Simulation summary

crystal, space group, theory, result, measured
Ag2MgO4, I41/a, r2SCAN, ρ_calc 6.34 g/cc; ΔE vs. competing phases 89 meV per atom; E_coh 3.53 eV/atom, -
MoTi7Ca32N32, P1, r2SCANh, ρ_calc 3.17 g/cc; ΔE vs. competing phases 10 meV per atom, -
Zr2V3Si4, Pnma, r2SCAN, ρ_calc 5.55 g/cc; ΔE vs. competing phases 10 meV per atom; E_coh 5.72 eV/atom; Fermi-level density of states 0.52 per eV per atom, -
TiO(SO4), Pna21, r2SCAN, ρ_calc 2.85 g/cc; E_coh 5.34 eV/atom, TiO(SO4) (phase not stated): density = 2.96 g/cm³
InZr3N, Pm-3m, r2SCAN, ρ_calc 7.30 g/cc; E_coh 5.81 eV/atom; Fermi-level density of states 0.814 per eV per atom, -
AlB2-type LuB2, P6/mmm, r2SCAN, ρ_calc 9.79 g/cc; ΔE vs. competing phases -170 meV per atom; E_coh 6.34 eV/atom; Fermi-level density of states 0.26 per eV per atom, "density = 9.76 g/cm³ (AlB2 type, calculated from lattice constants)"
AuTlBr3, Cmc21, HSE06+D3, ρ_calc 6.73 g/cc; ΔE vs. competing phases 36 meV per atom, -
WCrBa2O6, I4/mmm, r2SCAN+U, ρ_calc 7.77 g/cc; ΔE vs. competing phases 34 meV per atom, -
ordered Cd0.2Zn0.8S, P3m1, r2SCAN, ρ_calc 4.29 g/cc; ΔE vs. competing phases 23 meV per atom; E_coh 3.10 eV/atom, -
NiSi3P4, I-42m, r2SCAN, ρ_calc 3.20 g/cc; ΔE vs. competing phases -13 meV per atom; E_coh 4.32 eV/atom, -
Cd4Te2SeS, I-42m, r2SCAN+rVV10, ρ_calc 5.56 g/cc; ΔE vs. competing phases 26 meV per atom; E_coh 2.62 eV/atom, -
BaGa2SiSe6, P1, r2SCAN+rVV10, ρ_calc 4.94 g/cc; ΔE vs. competing phases -11 meV per atom; E_coh 3.99 eV/atom, "BaGa2SiSe6 (trigonal, R3): density = 4.984 g/cm³ (calculated from X-ray cell)"
Ga3FeSc, Pm-3m, r2SCAN, ρ_calc 6.61 g/cc; ΔE vs. competing phases 45 meV per atom; E_coh 3.84 eV/atom; Fermi-level density of states 0.40 per eV per atom, -
TiGeO4, Cmmm, r2SCAN, ρ_calc 5.17 g/cc; ΔE vs. competing phases 15 meV per atom; E_coh 5.88 eV/atom, -
BiGa2P, I-42d, r2SCAN, ρ_calc 6.22 g/cc; E_coh 3.05 eV/atom, -
ZrHf2C2, R-3m, r2SCAN, ρ_calc 10.31 g/cc; ΔE vs. competing phases 42 meV per atom; E_coh 7.60 eV/atom; Fermi-level density of states 0.49 per eV per atom, -